{"formula": "hydroxylated α-Al2O3 (0001) facet with bridge-bonded OH at a surface concentration of 15.3/nm²", "case": "surface O atom (bonded to H and 2 Al, and to Zr of the adsorbate; donating an H bond to O; 0.1 Å above the adsorbate-free surface's top heavy atom) beside the adsorbed product of the step O-H* + Zr(NEtMe)4 → O-Zr(NEtMe)3* + HNEtMe, adsorbed at an areal density of 0.73/nm²", "xc": "HSE06 ΔSCF on r2SCAN+rVV10 geometries", "remark": "its lab check passed, but had no case like this; the product may have lower forms", "core-level O 1s binding energy (from the vacuum level of the adsorbate-free surface, calibrated to one measured line) [eV]": 535.86, "core-level O 1s binding-energy shift (relative to the substrate's own line) [eV]": 1.70}
{"formula": "Si_Ga near the Al2O3/GaN(0001) interface", "case": "0.9 Å deep in GaN, interface 1, Ga-face (0001) GaN/Al2O3", "xc": "TASK", "remark": "one site in one model; shallow levels aren't counted", "stable charge across the gap of GaN [e]": 1}
{"formula": "reconstructed hydroxylated tetragonal SrTiO3(001), SrO-terminated, with OH bridging two Sr and lattice OH, after replacing 3.3 OH per nm² by Cl", "case": "removal of one surface atom as SrCl2(g), 1.21 nm^2 surface supercell", "xc": "RPBE//r2SCAN+rVV10", "remark": "not checked against measurements; an upper bound", "removal energy (at the easiest site found, with any ligands taken from the surface) [eV]": 2.54}
{"formula": "H2O(ads) → OH(ads) + H(ads) on Mo(321) at a CH2CHCH2 precoverage of 2.7 nm⁻²", "case": "cell cross-section 1.11 nm^2", "xc": "harmonic transition-state theory on optB88-vdW//rev-vdW-DF2", "remark": "the same calculation in rev-vdW-DF2 missed its lab check on clean surfaces' barriers; the layer rearranges into a higher form than its reference, and a lower one may exist", "log10 of the forward rate constant in s⁻¹ (200 °C)": 11.3, "log10 of the forward rate constant in s⁻¹ (300 °C)": 11.5, "log10 of the forward rate constant in s⁻¹ (400 °C)": 11.6}
{"formula": "ordered Hf0.5Zr0.5O2", "sg": "Pc, #7", "case": "substitutional gallium impurity at the hafnium site complexed with a substitutional tungsten impurity at the hafnium site, polar orthorhombic phase, Hf and Zr in alternate (001) planes, charge -2, spin 3/2, about C1 symmetry, nucleus: Zr with 7 O at 2.04 to 2.25 Å, 3.43 Å from the atom with the most spin", "xc": "DD-PBE0 on HSE06 geometries", "remark": "not checked against measurements; the sign means little, as η is near 1", "quadrupole coupling eQVzz/h of ⁹¹Zr [MHz]": -14.8}
{"formula": "zircon (ZrSiO4)", "case": "substitutional lanthanum impurity at the zirconium site complexed with a substitutional lanthanum impurity at the zirconium site, charge +2, spin 2, about C2 symmetry, nucleus: O with 1 Si at 1.67 Å and 2 Zr at 2.24 to 2.32 Å, 5.67 Å from the atom with the most spin, mean of 2 alike", "xc": "hybrid DFT (HSE06)", "remark": "the defect's images may have set the spin's place", "principal ¹⁷O hyperfine value (smallest in size) [MHz]": 1.85, "principal ¹⁷O hyperfine value (middle in size) [MHz]": 2.29, "principal ¹⁷O hyperfine value (largest in size) [MHz]": -48.1, "core-polarization part of the isotropic ¹⁷O hyperfine coupling [MHz]": 14.2}
{"formula": "a-InGaZnO (In:Ga:Zn = 1:3:2)", "case": "O atom (of a hydroxyl; neighbours Ga at 2.01 Å (which has 5 O), Zn at 2.14 Å (4 O), In at 2.33 Å (6 O); H at 0.985 Å; 0.98 Å from the defect) at interstitial H (charge +1; as a hydroxyl; nearest metals Ga at 2.5 Å, Zn at 2.7 Å, In at 2.8 Å, Ga at 3.4 Å and Ga at 3.4 Å)", "xc": "r2SCAN with half a core hole", "remark": "such values missed their lab check; a learned potential made the glass", "shift of the onset of the O K-edge absorption (relative to the same atom without the defect) [eV]": 1.67, "shift of the centroid of the O K-edge absorption (relative to the same atom without the defect) [eV]": 0.95}
{"formula": "amorphous InZnO_x (In/Zn = 5/1)", "case": "O atom (neighbours In at 2.17 Å (which has 6 O), In at 2.18 Å (4 O), In at 2.21 Å (6 O), In at 2.25 Å (5 O); 2.41 Å from the defect) at an O vacancy (charge 0; the missing O was bonded to 4 In; nearest metals In at 1.9 Å, In at 1.9 Å, In at 2.3 Å, In at 2.4 Å and In at 3.8 Å)", "xc": "LAK ΔSCF on r2SCAN geometries", "remark": "not checked against measurements; a learned potential made the glass; it may ionize in a larger cell", "core-level O 1s binding-energy shift (relative to its element's mean in the defect-free film) [eV]": 0.35}
{"formula": "tetragonal (P42/nmc) HfO2 with La on 6.25% of the cation sites and W on 3.12% of the cation sites", "case": "stress-free, one quasi-random Hf29La2WO64 cell", "xc": "DFT (r2SCAN)", "remark": "the same calculation in r2SCAN+rVV10 missed its lab check; the tetragonal cell is distorted, and is tetragonal only on average", "mean static permittivity (at fixed strain)": 44.1, "lowest principal static permittivity (at fixed strain)": 21.5, "middle principal static permittivity (at fixed strain)": 46.6, "highest principal static permittivity (at fixed strain)": 64.3}
{"formula": "hydroxylated (101) face of α-cristobalite SiO2 with 4.9 OH nm⁻² present as single silanols", "case": "band of the skeletal bend at CH bonded to two C and Ru (2 modes per cell) at the reacting site after the step O-H* + RuCpEt(CO)2 → O-Ru(C5H5)(CO)2* + C2H6, supercell cross-section 1.6 nm²", "xc": "rev-vdW-DF2", "remark": "not checked against measurements; the product may have lower forms", "infrared intensity (per cell, field normal to the surface) [km/mol]": 7.7}
{"formula": "TiSi2O6 (amorphous)", "case": "one N2 molecule, lowest-energy site in one cell, centered 3.07 Å from the nearest atom of the pristine glass, shortest contact N–O 2.94 Å", "xc": "r2SCAN on r2SCAN+rVV10 geometries", "remark": "not checked against measurements; a learned potential made the glass", "solution energy (from the free gas, negative if bound) [eV]": -0.08}
{"formula": "N in-diffusion saddle point for the Sc termination of ScSi(010)", "case": "axes c < a < b, the most weakly bound atom of an adsorbed layer of 10.3 N atoms/nm² (6 per cell), with the others left on the surface, between its most stable site up to 2.15 Å deep and that 2.15 to 4.3 Å deep", "xc": "rev-vdW-DF2", "height of N above the clean surface's top atoms [Å]": -1.79, "distance from N to the nearest Si [Å]": 1.81, "distance from N to the nearest Sc [Å]": 2.15, "distance from N to the nearest other N of the layer [Å]": 3.16, "Bader charge of N [e]": -2.07}